{"compound": "CrNi27Si26", "space_group": "Pm-3m", "method": "GGA-PBEsol", "E_form [eV atom⁻¹]": -0.39}
{"compound": "orthorhombic BaMg5Ga2", "space_group": "Immm", "method": "r²SCAN", "E_form [eV atom⁻¹]": -0.26}
{"compound": "cubic Zr3PbC", "space_group": "Pm-3m", "method": "r²SCAN", "E_form [eV atom⁻¹]": -0.50}
{"compound": "tetragonal CaCu2O2", "space_group": "I4_1/amd", "method": "r²SCAN", "E_form [eV atom⁻¹]": -1.54}